Computed values

compound	space group	method	result
AsLaTe	P4/nmm	r²SCAN+rVV10	occupation n_5d per La atom 2.1; occupation n_4f per La atom 0.2; centroid of the occupied La 4f PDOS (EF = 0) -1.35 eV; occupation n_4s per As atom 1.7; centroid of the occupied As 4s PDOS (EF = 0) -10.04 eV; occupation n_4p per As atom 3.4
CaRh3Sc2	P4/mmm	r²SCAN	occupation n_3d per Sc atom 1.8; centroid of the occupied Sc 3d PDOS (EF = 0) -2.42 eV; occupation n_4d per Rh atom 8.6; centroid of the occupied Rh 4d PDOS (EF = 0) -2.33 eV
Co5RhZr6	Cmmm	r²SCAN	occupation n_4d per Zr atom 3.1; centroid of the occupied Zr 4d PDOS (EF = 0) -2.46 eV; occupation n_3d per Co atom 7.7; centroid of the occupied Co 3d PDOS (EF = 0) -2.48 eV; occupation n_4d per Rh atom 8.2; centroid of the occupied Rh 4d PDOS (EF = 0) -3.40 eV
ClLaO4W	Pnma	r²SCAN	occupation n_2p per O atom 4.8; band center ε_2p − E_VBM of occupied O states -2.26 eV; occupation n_3p per Cl atom 5.5; band center ε_3p − E_VBM of occupied Cl states -1.09 eV
Se8Ti5	C2/m	r²SCAN	occupation n_3d per Ti atom 2.8; centroid of the occupied Ti 3d PDOS (EF = 0) -2.80 eV; occupation n_4p per Se atom 4.6; centroid of the occupied Se 4p PDOS (EF = 0) -3.63 eV
SrPt2Si	P6222	r²SCAN	occupation n_5d per Pt atom 9.1; centroid of the occupied Pt 5d PDOS (EF = 0) -3.64 eV; occupation n_3p per Si atom 3.0; centroid of the occupied Si 3p PDOS (EF = 0) -3.95 eV
Na3MnTi2Te6	C2/m	r²SCAN+rVV10	occupation n_5p per Te atom 4.8; band center ε_5p − E_VBM of occupied Te states -2.79 eV
Pt5RhTi2	Pbam	r²SCAN	occupation n_3d per Ti atom 2.7; centroid of the occupied Ti 3d PDOS (EF = 0) -3.14 eV; occupation n_4d per Rh atom 8.3; centroid of the occupied Rh 4d PDOS (EF = 0) -2.92 eV; occupation n_5d per Pt atom 8.9; centroid of the occupied Pt 5d PDOS (EF = 0) -3.99 eV
Al2MgRh2	P4/mbm	r²SCAN	occupation n_4d per Rh atom 8.6; centroid of the occupied Rh 4d PDOS (EF = 0) -2.80 eV; occupation n_3p per Al atom 2.3; centroid of the occupied Al 3p PDOS (EF = 0) -3.81 eV
C2GaZr4	Cmcm	r²SCAN	occupation n_2p per C atom 3.3; centroid of the occupied C 2p PDOS (EF = 0) -2.87 eV
CrNi6V	Amm2	r²SCAN	occupation n_3d per V atom 3.9; centroid of the occupied V 3d PDOS (EF = 0) -2.61 eV; occupation n_3d per Cr atom 5.1; centroid of the occupied Cr 3d PDOS (EF = 0) -2.20 eV; occupation n_3d per Ni atom 8.8; centroid of the occupied Ni 3d PDOS (EF = 0) -2.29 eV
KLi2S4Sb	I-42m	r²SCAN	occupation n_3p per K atom 6.0; band center ε_3p − E_VBM of occupied K states -12.17 eV; occupation n_5s per Sb atom 1.3; band center ε_5s − E_VBM of occupied Sb states -10.13 eV; occupation n_5p per Sb atom 2.5; occupation n_3p per S atom 4.9
CK2O7PSc	P21/m	r²SCAN	occupation n_3p per K atom 6.0; band center ε_3p − E_VBM of occupied K states -11.48 eV; occupation n_3d per Sc atom 1.1; band center ε_3d − E_VBM of occupied Sc states -3.30 eV; occupation n_2p per C atom 1.4; band center ε_2p − E_VBM of occupied C states -5.37 eV
Se4V3	P63/m	r²SCAN	occupation n_3d per V atom 3.8; centroid of the occupied V 3d PDOS (EF = 0) -1.85 eV; occupation n_4p per Se atom 4.6; centroid of the occupied Se 4p PDOS (EF = 0) -3.50 eV
Ag3At2Cl	Imm2	r²SCAN+rVV10	occupation n_4d per Ag atom 9.9; band center ε_4d − E_VBM of occupied Ag states -3.23 eV; occupation n_6p per At atom 5.4; band center ε_6p − E_VBM of occupied At states -2.50 eV; occupation n_3p per Cl atom 5.6; band center ε_3p − E_VBM of occupied Cl states -3.68 eV
S4SnZr	Pmn21	r²SCAN+rVV10	occupation n_4d per Zr atom 2.5; occupation n_5s per Sn atom 1.2; band center ε_5s − E_VBM of occupied Sn states -8.00 eV; occupation n_5p per Sn atom 2.0; occupation n_3p per S atom 4.6; band center ε_3p − E_VBM of occupied S states -2.16 eV
PdPt4Rh	Fddd	r²SCAN	occupation n_4d per Rh atom 8.2; centroid of the occupied Rh 4d PDOS (EF = 0) -2.69 eV; occupation n_4d per Pd atom 9.2; centroid of the occupied Pd 4d PDOS (EF = 0) -3.03 eV; occupation n_5d per Pt atom 8.9; centroid of the occupied Pt 5d PDOS (EF = 0) -3.41 eV
PaPdSe3Tl	Cmcm	r²SCAN+rVV10	occupation n_6s per Tl atom 1.9; band center ε_6s − E_VBM of occupied Tl states -4.89 eV; occupation n_6p per Tl atom 0.9; occupation n_4d per Pd atom 9.2; band center ε_4d − E_VBM of occupied Pd states -2.41 eV; occupation n_6d per Pa atom 2.8
Sr3Ga2Sn4	C2/m	r²SCAN	occupation n_5p per Sn atom 3.2; centroid of the occupied Sn 5p PDOS (EF = 0) -2.37 eV
IMoNa3O7	P-1	r²SCAN	occupation n_4d per Mo atom 3.4; band center ε_4d − E_VBM of occupied Mo states -3.57 eV; occupation n_5p per I atom 2.3; band center ε_5p − E_VBM of occupied I states -4.80 eV; occupation n_2p per O atom 4.9; band center ε_2p − E_VBM of occupied O states -1.88 eV
Ag2CeSe4Tl2	C2/m	r²SCAN+rVV10	occupation n_6s per Tl atom 1.9; band center ε_6s − E_VBM of occupied Tl states -4.53 eV; occupation n_6p per Tl atom 1.0; occupation n_4d per Ag atom 9.8; band center ε_4d − E_VBM of occupied Ag states -3.82 eV; occupation n_5d per Ce atom 2.2
Sc3Sn	I4/mmm	r²SCAN	occupation n_3d per Sc atom 1.9; centroid of the occupied Sc 3d PDOS (EF = 0) -1.11 eV; occupation n_5s per Sn atom 1.4; centroid of the occupied Sn 5s PDOS (EF = 0) -7.77 eV; occupation n_5p per Sn atom 3.4; centroid of the occupied Sn 5p PDOS (EF = 0) -2.54 eV
Co2Hf7Sn2	Imm2	r²SCAN	occupation n_5p per Sn atom 3.0; centroid of the occupied Sn 5p PDOS (EF = 0) -2.77 eV
Cs2F6MgZn	R-3m	r²SCAN	occupation n_5p per Cs atom 5.9; band center ε_5p − E_VBM of occupied Cs states -4.78 eV; occupation n_3d per Zn atom 10; band center ε_3d − E_VBM of occupied Zn states -2.99 eV; occupation n_2p per F atom 5.8; band center ε_2p − E_VBM of occupied F states -1.86 eV
C8H21Cl2NOPdS2	P-1	r²SCAN+rVV10	occupation n_3p per Cl atom 5.6; band center ε_3p − E_VBM of occupied Cl states -1.04 eV
Sc3Ga2	I4/mcm	r²SCAN	occupation n_3d per Sc atom 1.8; centroid of the occupied Sc 3d PDOS (EF = 0) -1.37 eV; occupation n_4s per Ga atom 1.2; centroid of the occupied Ga 4s PDOS (EF = 0) -6.33 eV; occupation n_4p per Ga atom 2.8; centroid of the occupied Ga 4p PDOS (EF = 0) -1.79 eV
C13H19AlCl2N2	C2/c	r²SCAN+rVV10	occupation n_2p per C atom 2.9; band center ε_2p − E_VBM of occupied C states -4.54 eV; occupation n_3p per Cl atom 5.5; band center ε_3p − E_VBM of occupied Cl states -2.55 eV
Hf6Ge2B	P-62m	r²SCAN	occupation n_5d per Hf atom 3.0; centroid of the occupied Hf 5d PDOS (EF = 0) -1.74 eV; occupation n_4s per Ge atom 1.3; centroid of the occupied Ge 4s PDOS (EF = 0) -9.01 eV; occupation n_4p per Ge atom 3.1; centroid of the occupied Ge 4p PDOS (EF = 0) -2.90 eV
CuGaZn5	C2/c	r²SCAN	occupation n_4p per Ga atom 3.0; centroid of the occupied Ga 4p PDOS (EF = 0) -3.89 eV
ZrCoIrZn	F-43m	r²SCAN	occupation n_4d per Zr atom 3.3; centroid of the occupied Zr 4d PDOS (EF = 0) -2.73 eV; occupation n_3d per Co atom 7.9; centroid of the occupied Co 3d PDOS (EF = 0) -1.75 eV; occupation n_5d per Ir atom 8.2; centroid of the occupied Ir 5d PDOS (EF = 0) -2.79 eV
Pt3In8Ga	Pm-3m	r²SCAN	occupation n_5d per Pt atom 9.0; centroid of the occupied Pt 5d PDOS (EF = 0) -3.57 eV; occupation n_5s per In atom 1.1; centroid of the occupied In 5s PDOS (EF = 0) -5.80 eV; occupation n_5p per In atom 1.9; centroid of the occupied In 5p PDOS (EF = 0) -3.66 eV
Te7O6F30	P-1	r²SCAN+rVV10	occupation n_5s per Te atom 0.7; band center ε_5s − E_VBM of occupied Te states -9.47 eV; occupation n_5p per Te atom 1.1; band center ε_5p − E_VBM of occupied Te states -5.31 eV; occupation n_2p per O atom 5.0; band center ε_2p − E_VBM of occupied O states -1.95 eV